{"formula": "MgNiO3", "sg": "Pnma", "case": "(001) facet, 4.9 Å thin film", "xc": "PBEsol", "electron affinity [eV]": 5.69}
{"formula": "In3BAs2Sb2", "sg": "Cm", "xc": "HSE06", "calculated band gap [eV]": 0.25}
{"formula": "kingstonite (Rh3S4)", "case": "V_S^0 defect (site 1 of 4), supercell size: 42 atoms", "xc": "r²SCAN", "mean outward shift of the defect site's first shell of neighbours [Å]": -0.008, "largest shift of a host atom [Å]": 0.096}
{"formula": "ordered LaSe0.75S1.25", "sg": "P1", "xc": "r²SCAN", "remark": "doubtful", "hole mass (harmonic mean over directions) [m_e]": 0.351}
{"formula": "Ba3NF3", "sg": "P21/m", "case": "(010) surface, 6.0 Å film", "xc": "HISS", "ionization potential [eV]": 3.58}
{"formula": "LaPtSiGe", "sg": "Amm2", "xc": "HSE06", "bulk modulus [GPa]": 119}
{"formula": "WCoNi2Si5", "sg": "P3m1", "xc": "MACE-MPA-0 (machine-learned potential)", "lowest optical phonon at the zone centre (negative if imaginary) [cm⁻¹]": 76.68}
{"formula": "Nb2Cr", "sg": "I4/mmm", "case": "H_i^0 defect, supercell size: 27 atoms", "xc": "r2SCAN+rVV10", "density of states within about 0.4 eV of the Fermi level [states/eV per atom]": 0.971}
{"formula": "Ta6FeAl2", "sg": "P-62m", "xc": "r²SCAN", "density of states within about 0.4 eV of the Fermi level [states/eV per atom]": 0.598}
{"formula": "TiRuNiAl", "sg": "Pmmm", "xc": "HSE06", "density of states within about 0.4 eV of the Fermi level [states/eV per atom]": 0.505}
{"formula": "CsInBr3", "sg": "P-1", "case": "(010) surface, 7.5 Å film", "xc": "MS1", "remark": "doubtful: it includes the strain energy of another functional's geometry", "surface energy [J/m²]": 0.10}
{"formula": "Mg4ZnGa", "sg": "P4/mmm", "xc": "r²SCAN", "density of states within about 0.2 eV of the Fermi level [states/eV per atom]": 0.358}
{"formula": "CuZn2Al", "sg": "I4/mmm", "case": "(100) facet, 3.8 Å thin film", "xc": "v2-sregTM", "density of states within about 0.2 eV of the Fermi level [states/eV per atom]": 0.506}
{"formula": "Fe2Co2Ni", "sg": "I4mm", "case": "(110) surface, 5.2 Å film", "xc": "r²SCAN", "net moment [μB per atom]": 2.11}
{"formula": "spinel nickel germanate", "case": "Se_Ni defect, 25% Se doping", "xc": "r²SCAN", "remark": "doubtful: the cell's symmetry or starting geometry may have kept it from a lower structure", "net spin moment of the cell [μB]": 0.000, "largest spin moment on one atom [μB]": 0.021}
{"formula": "Ta3AlB8", "sg": "P6/mmm", "case": "Ti_Ta defect (site 1 of 2), 1 out of 12", "xc": "PET-OMat-S (machine-learned potential)", "substitution energy [eV]": -1.59}
{"formula": "Ti2Se3", "sg": "R-3c", "case": "(10-11) facet, 7.8 Å thin film", "xc": "r²SCAN", "ionization potential [eV]": 4.94}
{"formula": "In2SnS", "sg": "I-42d", "case": "(110) surface, 4.4 Å film", "xc": "r²SCAN", "mean distance to the nearest neighbour [Å]": 2.623, "distance between the film's outermost nuclei [Å]": 3.786, "shortest distance between two atoms [Å]": 2.512}
{"formula": "Ca7CuPt2O12", "sg": "C2", "xc": "DSH", "calculated gap between filled and empty levels [eV]": 5.408, "largest spin moment on one atom [μB]": 0.858}
{"formula": "IrPt4Ni7", "sg": "P-3m1", "case": "Co_Ni defect (site 1 of 4), 3.57% Co doping", "xc": "PBEsol+DMFT", "largest lasting moment of a d shell in the paramagnet [μB]": 1.639, "largest instantaneous moment of a d shell [μB]": 1.935}
{"formula": "Sc3AlN4", "sg": "Pmmn", "case": "(001) surface, 12.3 Å film", "xc": "vdW-DF-C09", "ionization potential [eV]": 3.01}
{"formula": "CaHfN2", "sg": "R-3m", "case": "(11-20) facet, 11.4 Å thin film", "xc": "PBEsol", "electron affinity [eV]": 2.53}
{"formula": "WPt5", "sg": "R32", "case": "(10-10) facet, 4.2 Å thin film", "xc": "HSE06", "density of states within about 0.2 eV of the Fermi level [states/eV per atom]": 0.461}
{"formula": "Ba2MnB2O6", "sg": "C2/m", "xc": "HISS", "remark": "not the ground state", "largest spin moment on one atom [μB]": 4.487}